DFT results

Compound	Case	Theory	Remark	Result
tetragonal (P42/nmc) ZrO2 with Nd on 6.25% of the cation sites and compensating vacancies on 1.56% of the O sites	clamped to the polar phase's (001) plane at +2% biaxial strain, in its own lowest orientation, one quasi-random Zr30Nd2O63 cell	r²SCAN+rVV10	this method missed its lab check; the tetragonal cell is distorted, and is tetragonal only on average	⟨ε^S⟩, static relative permittivity 33.3; static κ normal to the film at fixed strain, in-plane fourfold axis 38.8; lowest principal low-frequency permittivity at constant strain, electronic plus ionic 20.0; median principal value of the static relative permittivity tensor, constant strain 35.0; greatest principal value of the static relative permittivity tensor at zero strain change 44.8
ZrO2:Mn (Pca2₁, 3.12% cation-site substitution, 1.56% of O sites vacant for charge balance)	relaxed lattice parameters and positions (zero stress), one Zr31MnO63 SQS, no configurational averaging	PBEsol	-	⟨ε^S⟩, static relative permittivity 26.3; static dielectric constant along the long a axis at fixed strain 22.5; ε22^S (static) 28.2; static dielectric tensor component ε33 at fixed strain, with 3 along the polar axis c 28.2
P42/nmc-phase Hf0.5Zr0.5O2 whose cation sites are 6.25% Sc and whose O sites are 1.56% vacant, the vacancies compensating the dopant	polar-phase (001) in-plane lattice, ε∥ = -2%, this phase in its lowest-energy epitaxial orientation, single quasirandom Hf15Zr15Sc2O63 supercell	r2SCAN	the same calculation in r2SCAN+rVV10 missed its lab check	⟨ε^S⟩, static relative permittivity 45.4; static κ normal to the film at fixed strain, in-plane fourfold axis 63.5; lowest principal low-frequency permittivity at constant strain, electronic plus ionic 18.8; median principal value of the static relative permittivity tensor, constant strain 52.7; greatest principal value of the static relative permittivity tensor at zero strain change 64.7
ZrO2:Al,F (P21/c monoclinic) with 6.25% cation-site Al and 3.12% anion-site F	relaxed lattice parameters and positions (zero stress), one Zr30Al2O62F2 SQS, no configurational averaging	HSE06	-	⟨ε^S⟩, static relative permittivity 19.3; lowest principal low-frequency permittivity at constant strain, electronic plus ionic 16.1; median principal value of the static relative permittivity tensor, constant strain 20.2; greatest principal value of the static relative permittivity tensor at zero strain change 21.7
cell of 16 MgO formula units in the NaCl structure with 5 Be substituting for Mg	single stress-free SQS, space group P1, pseudocubic axes a ≤ b ≤ c, single-domain response at 0 K and constant strain	PBEsol	the same calculation in r2SCAN+rVV10 missed its lab check; r2SCAN+rVV10 misses the rise in permittivity seen in real (Be,Mg)O films	directionally averaged static relative permittivity εr 11.4; static relative permittivity along the a axis 12.7; static dielectric constant along b 10.2; static permittivity parallel to the c axis 11.4
tetragonal (P42/nmc) HfO2 co-doped with La on 6.25% and Y on 6.25% of the cation sites, with compensating vacancies on 3.12% of the O sites	relaxed lattice parameters and positions (zero stress), one Hf28La2Y2O62 SQS, no configurational averaging	PBEsol	the same calculation in r2SCAN+rVV10 missed its lab check; the tetragonal cell is distorted, and is tetragonal only on average	⟨ε^S⟩, static relative permittivity 35.0; lowest principal low-frequency permittivity at constant strain, electronic plus ionic 23.4; median principal value of the static relative permittivity tensor, constant strain 36.6; greatest principal value of the static relative permittivity tensor at zero strain change 45.0
(001)-oriented TiO2/HfO2 superlattice in the rutile structure	1 and 1 cation planes in turn, stress-free, space group Cmm2, the ideal rutile cell's axes a ≤ b, single domain at 0 K and fixed strain	LDA	the same calculation in r2SCAN+rVV10 missed its lab check; the cell is polar, so this may be a frozen ferroelectric's response; undoped rutile TiO2 comes out much too soft	directionally averaged static relative permittivity εr 36.1; out-of-plane static relative permittivity 33.2; static relative permittivity along the a axis 37.6; static dielectric constant along b 37.6; static permittivity parallel to the c axis 33.2
ZrO2:Ca (Pca2₁, 3.12% cation-site substitution, 1.56% of O sites vacant for charge balance)	(001) film, 0% biaxial strain, one Zr31CaO63 SQS	r2SCAN	not checked against measurements	⟨ε^S⟩, static relative permittivity 25.8; static dielectric constant normal to the film at fixed strain 28.4; mean optical dielectric constant 4.96; static dielectric constant along the long a axis at fixed strain 21.8; ε22^S (static) 27.3; static dielectric tensor component ε33 at fixed strain, with 3 along the polar axis c 28.4
perovskite-phase SrTiO3 with Ca occupying 7 of the Sr sites in 8 formula units	one quasi-random cell, stress-free, space group Pm, pseudocubic axes a ≤ b ≤ c, single domain at 0 K and fixed strain	PBEsol	the same calculation in r2SCAN+rVV10 missed its lab check; a very soft mode makes the permittivity uncertain along one axis; functionals disagree over twofold along one direction; functionals disagree on how polar it is; the cell is polar, so this may be a frozen ferroelectric's response; omits the quantum motion that keeps real SrTiO3 non-polar	directionally averaged static relative permittivity εr 530; static relative permittivity along the a axis 520; static dielectric constant along b 720; static permittivity parallel to the c axis 359
HfO2:B (Pca2₁, 6.25% cation-site substitution, 1.56% of O sites vacant for charge balance)	relaxed lattice parameters and positions (zero stress), one Hf30B2O63 SQS, no configurational averaging	r²SCAN+rVV10	-	⟨ε^S⟩, static relative permittivity 20.9; static dielectric constant along the long a axis at fixed strain 18.3; ε22^S (static) 21.8; static dielectric tensor component ε33 at fixed strain, with 3 along the polar axis c 22.6
rutile-phase TiO2 with 1 substitutional Hf on the Ti sublattice per 8-formula-unit supercell	(001) film at +2% biaxial strain, space group P1, the ideal rutile cell's axes a ≤ b, single domain at 0 K and fixed strain	PBEsol	the same calculation in r2SCAN+rVV10 missed its lab check; functionals disagree on how polar it is; the cell is polar, so this may be a frozen ferroelectric's response; undoped rutile TiO2 comes out much too soft	directionally averaged static relative permittivity εr 214; static k value in the film thickness direction 217; static relative permittivity along the a axis 190; static dielectric constant along b 235; static permittivity parallel to the c axis 217
O-deficient, Sb-doped monoclinic ZrO2 (P21/c), 6.25% of cation sites holding Sb and 1.56% of O sites empty for charge neutrality	relaxed lattice parameters and positions (zero stress), one Zr30Sb2O63 SQS, no configurational averaging	r2SCAN	-	⟨ε^S⟩, static relative permittivity 21.1; lowest principal low-frequency permittivity at constant strain, electronic plus ionic 18.1; median principal value of the static relative permittivity tensor, constant strain 22.1; greatest principal value of the static relative permittivity tensor at zero strain change 23.1
TiO2:Al (rutile, 2 Al_Ti + 1 V_O in 8 f.u.)	lowest-energy configuration found, (101) film epitaxially strained to RuO2, space group P1, ideal rutile axes, single domain at 0 K and constant strain	PBEsol	the same calculation in r2SCAN+rVV10 missed its lab check; undoped rutile TiO2 comes out much too soft	directionally averaged static relative permittivity εr 45.5; static k value in the film thickness direction 67.0; static relative permittivity along the a axis 31.2; static dielectric constant along b 29.4; static permittivity parallel to the c axis 75.9
P21/c monoclinic Hf0.5Zr0.5O2 with 3.12% Gd and 3.12% Sc cation-site substitution and 1.56% compensating O-site vacancies	relaxed lattice parameters and positions (zero stress), one Hf15Zr15GdScO63 SQS, no configurational averaging	PBEsol	-	⟨ε^S⟩, static relative permittivity 19.2; lowest principal low-frequency permittivity at constant strain, electronic plus ionic 16.0; median principal value of the static relative permittivity tensor, constant strain 20.0; greatest principal value of the static relative permittivity tensor at zero strain change 21.7
P21/c monoclinic Hf0.5Zr0.5O2 with 6.25% Y and 6.25% Ga cation-site substitution and 3.12% compensating O-site vacancies	relaxed lattice parameters and positions (zero stress), one Hf14Zr14Y2Ga2O62 SQS, no configurational averaging	LDA	-	⟨ε^S⟩, static relative permittivity 18.7; lowest principal low-frequency permittivity at constant strain, electronic plus ionic 15.8; median principal value of the static relative permittivity tensor, constant strain 20.0; greatest principal value of the static relative permittivity tensor at zero strain change 20.3
polar orthorhombic (Pca21) ZrO2 with Ce on 12.5% of the cation sites, with the dopants clustered on neighbouring sites	stress-free, Zr28Ce4O64 cell	r²SCAN+rVV10	-	⟨ε^S⟩, static relative permittivity 28.1; static dielectric constant along the long a axis at fixed strain 23.4; ε22^S (static) 29.2; static dielectric tensor component ε33 at fixed strain, with 3 along the polar axis c 31.7
HfO2 with the monoclinic P21/c structure and dual cation substitution by La (6.25%) and Ta (6.25%)	polar-phase (001) in-plane lattice, ε∥ = -2%, this phase in its lowest-energy epitaxial orientation, single quasirandom Hf28La2Ta2O64 supercell	r²SCAN+rVV10	not checked against measurements	⟨ε^S⟩, static relative permittivity 18.5; static ε^S33 in the film frame, long axis along the normal and twofold axis in the plane 15.5; mean optical dielectric constant 4.67; lowest principal low-frequency permittivity at constant strain, electronic plus ionic 15.3; median principal value of the static relative permittivity tensor, constant strain 19.0; greatest principal value of the static relative permittivity tensor at zero strain change 21.3
(001)-oriented TiO2/ZrO2 superlattice in the rutile structure	3 and 1 cation planes in turn, stress-free, space group Imma, the ideal rutile cell's axes a ≤ b, single domain at 0 K and fixed strain	PBEsol	the same calculation in r2SCAN+rVV10 missed its lab check; undoped rutile TiO2 comes out much too soft	directionally averaged static relative permittivity εr 148; out-of-plane static relative permittivity 307; static relative permittivity along the a axis 69.0; static dielectric constant along b 69.0; static permittivity parallel to the c axis 307
monoclinic (P21/c) HfO2 with Sm on 6.25% of the cation sites and compensating vacancies on 1.56% of the O sites	stress-free, one quasi-random Hf30Sm2O63 cell	HSE06	-	⟨ε^S⟩, static relative permittivity 17.0; lowest principal low-frequency permittivity at constant strain, electronic plus ionic 14.7; median principal value of the static relative permittivity tensor, constant strain 17.4; greatest principal value of the static relative permittivity tensor at zero strain change 19.0